C16H17N (space group P21) / r²SCAN / non-SOC r2SCAN band gap 4.14 eV
IrNaK2O6 (space group Fm-3m) / r²SCAN / non-SOC r2SCAN band gap 0.45 eV
fresnoite (TiBa2Si2O8) / r²SCAN / non-SOC r2SCAN band gap 4.39 eV
C26H22N2O10S2 (space group P-1) / r²SCAN / non-SOC r2SCAN band gap 2.64 eV
RbS3 (space group P-1) / r²SCAN / non-SOC r2SCAN band gap 1.10 eV
SnZnTeO6 (space group P-31c) / r²SCAN / non-SOC r2SCAN band gap 2.15 eV
BiRbGeS4 (space group P21/c) / r²SCAN / non-SOC r2SCAN band gap 2.13 eV [experiment: BiRbGeS4 (monoclinic): band gap 2.23 eV]
BiSeI (space group P21/m) / r²SCAN / non-SOC r2SCAN band gap 1.62 eV [experiment: BiSeI (Pnma): optical gap 1.28 eV (optical absorption)]
C6H5BKN3 (space group P-1) / r²SCAN / non-SOC r2SCAN band gap 4.87 eV
La3AgSnS7 (space group P63) / r²SCAN / non-SOC r2SCAN band gap 2.40 eV
WO3 (space group P-421m) / r²SCAN / non-SOC r2SCAN band gap 1.64 eV [experiment: WO3 (monoclinic, P21/c): band gap 2.8 eV]
K2Sn(SH)6 (space group R-3) / r²SCAN / non-SOC r2SCAN band gap 2.50 eV
C8H20AuF6N4P (space group C2/m) / r²SCAN / non-SOC r2SCAN band gap 3.72 eV
Pb2Cs3P7O21 (space group P-1) / r²SCAN / non-SOC r2SCAN band gap 5.55 eV
ZnCdS2 (space group P3m1) / r²SCAN / non-SOC r2SCAN band gap 1.88 eV
C8H8O14P2Sn4 (space group P21/c) / r²SCAN / non-SOC r2SCAN band gap 2.77 eV
KAuI4O12 (space group C2) / r²SCAN / non-SOC r2SCAN band gap 2.66 eV
Ta2La3N5Se2 (space group I4/mmm) / r²SCAN / non-SOC r2SCAN band gap 0.48 eV
Rb2SrCaF6 (space group P21/c) / r²SCAN / non-SOC r2SCAN band gap 7.28 eV
YbRb2I4 (space group I4/mmm) / r²SCAN / non-SOC r2SCAN band gap 1.02 eV
InCa3As3 (space group Pnma) / r²SCAN / non-SOC r2SCAN band gap 1.11 eV
NbCsSBr4 (space group C2) / r²SCAN / non-SOC r2SCAN band gap 1.99 eV
Bi3AgTe5 (space group C2/m) / r²SCAN / non-SOC r2SCAN band gap 0.41 eV
GeTe2 (space group I-42d) / r²SCAN / non-SOC r2SCAN band gap 0.42 eV [experiment: GeTe2 (phase not stated): optical gap 0.7 eV (film, crystallised by annealing at 200 C, 100 nm thick, Tauc plot)]